Computed values

With r²SCAN ΔSCF on r²SCAN+rVV10 geometries, we obtain for a surface Mo atom (bonded to H and 10 Mo, and to C of the adsorbate; 0.1 Å above the adsorbate-free surface's top heavy atom) beside intact adsorbed AlHMe2 on clean (110) surface of molybdenum (surface coverage 0.89 nm⁻²) (remark: its lab check passed, but had no case like this; partly dissociated, with a bond stretched by over 18%; at best metastable, as a reacted form is lower) a Mo 3d5/2 core-level binding energy (CLBE, Fermi-level reference, aligned to one measured peak) of 227.77 eV, a ΔBE(Mo 3d5/2) vs. the substrate peak of -0.13 eV, a Mo 3d5/2 initial-state shift vs. the substrate line of -0.02 eV and a core-hole screening contribution to the Mo 3d5/2 BE shift relative to the substrate signal of -0.11 eV.